We ran rev-vdW-DF2 on the band of the Si-O stretch of OH bonded to Si (mixed with the bend of OH bonded to Si; motion of the slab's own bonds; the higher in wavenumber of 2 such; one mode per cell) at the reacting site before the step O-H* + Si(nPr)(OMe)3 → O-Si(OMe)3* + C3H8 on amorphous SiO2 surface with 4.1 OH groups per nm² (cell area 1.5 nm²) (remark: not checked against measurements; one small patch, and a learned potential made the glass) and found that its infrared intensity (per cell, field normal to the surface) is 0.0 km/mol. When the band of the symmetric N-H stretch of NH2 bonded to Si (one mode per cell) at the reacting site after the step N-H* + HfBr4 → N-HfBr3* + HBr on β-Si3N4(0001) with 6.0 NH2/nm² and 6.0 NH/nm² (cell area 1.5 nm²) is calculated with DFT-PBEsol (remark: not checked against measurements; the product may have lower forms; rough, from few k-points), the infrared intensity (per cell, summed over both in-plane directions) is 55 km/mol. When the band of the C-H stretch of CH bonded to two C and Ir (the lower in wavenumber of 2 such; one mode per cell) at the reacting site after the step RuCp2 → Ru(C5H5)* + C5H5* on Ir(111)-(2×2)-O (fcc hollow, 1/4 ML) (cell area 1.0 nm²) is calculated with rev-vdW-DF2 (remark: not checked against measurements; the product may have lower forms), the infrared intensity (per cell, field normal to the surface) is 0.3 km/mol. We ran DFT-PBEsol on the band of the rock of GeH3 bonded to Si (mixed with the motion of the slab's own bonds; 4 modes per cell) at the reacting site after the step Ge2H6(g) → GeH3* + GeH3* (at the two atoms of one dimer (bare Si and bare Si)) on H/Si0.5Ge0.5(001)-(2×1) (covered except at the reacting site) (cell area 2.5 nm²) (remark: not checked against measurements; the product may have lower forms) and found that its infrared intensity (per cell, field normal to the surface) is 0.7 km/mol. We ran r²SCAN+rVV10 on the band of the symmetric Hf-O stretch of OH bonded to two Hf (mixed with the Hf-O stretch of OH bonded to Hf; one mode per cell) on amorphous HfO2 surface with 6.7 OH groups per nm² (cell area 1.2 nm²) (remark: not checked against measurements; one small patch, and a learned potential made the glass; less sure, as it couples to atoms that were held) and found that its infrared intensity (per cell, field normal to the surface) is 28 km/mol. We ran DFT-PBEsol on the band of the Al-C stretch of CH3 bonded to Al (mixed with the rock of CH3 bonded to Al; one mode per cell) at the reacting site after the step AlMe3 → AlMe2* + Me* on Ru(0001), with a quarter layer of O in hcp hollows (2×2) (cell area 1.0 nm²) (remark: not checked against measurements; the product may have lower forms) and found that its infrared intensity (per cell, field normal to the surface) is 16 km/mol. When the band of the rock of SiH2 bonded to two O (mixed with the skeletal bend at SiH2 bonded to two O; one mode per cell) at the reacting site after the step O-H* + O-SiH3* → (O)2SiH2* + H2 (earlier: SiH3(NiPr2) binds at O-H and loses NiPr2 as HNiPr2) on amorphous InGaZnO4 surface with 6.9 OH groups per nm² (cell area 1.2 nm²) is calculated with rev-vdW-DF2 (remark: not checked against measurements; one small patch, and a learned potential made the glass; the product may have lower forms), the infrared intensity (per cell, field normal to the surface) is 26 km/mol. When the band of the Si-N stretch of NH2 bonded to Si (2 modes per cell) on amorphous Si2N2O with 1.7 NH2, 3.4 OH and 3.4 NH per nm² (1.2 nm² cell) is calculated with DFT-PBEsol (remark: not checked against measurements; one small patch, and a learned potential made the glass), the infrared intensity (per cell, field normal to the surface) is 52 km/mol. We ran DFT-PBEsol on the band of the symmetric Mo-C stretch of C bonded to three Mo and O (one mode per cell) at the reacting site after the step W(CO)6 → W(CO)5* + CO* on clean Mo(110) surface (cell area 1.1 nm²) (remark: not checked against measurements; the product may have lower forms) and found that its infrared intensity (per cell, field normal to the surface) is 0.0 km/mol. We ran DFT-PBEsol on the band of the W-C stretch of CH bonded to two C and W (mixed with the skeletal bend at CH bonded to two C and two W; skeletal bend at CH bonded to two C and W; the lower in wavenumber of 2 such; one mode per cell) at the reacting site after the step aniline → NHPh* + H* (aniline dissociates at a bond to H) on clean W(110) surface (cell area 1.1 nm²) (remark: not checked against measurements; the product may have lower forms) and found that its infrared intensity (per cell, field normal to the surface) is 0.0 km/mol. When the band of the wag of SH2 bonded to Zn (the highest in wavenumber of 3 such; one mode per cell) at the reacting site after the step S-H* + MoO2Cl2 → S-MoO2Cl* + HCl on zinc-blende ZnS(110), with one H2S for each top Zn, a third of them split into SH and H (1.2 nm² cell) is calculated with DFT-PBEsol (remark: not checked against measurements; the product may have lower forms), the infrared intensity (per cell, field normal to the surface) is 0.4 km/mol. We ran r²SCAN+rVV10 on the band of the O-H stretch of OH bonded to Si (one mode per cell) at the reacting site before the step O-H* + SiMe3(NMe2) → O-SiMe3* + HNMe2 on Si(100)-2×1 saturated with one OH and one H per dimer (OH groups aligned on one side of the row) (cell area 1.2 nm²) (remark: not checked against measurements) and found that its infrared intensity (per cell, field normal to the surface) is 20 km/mol.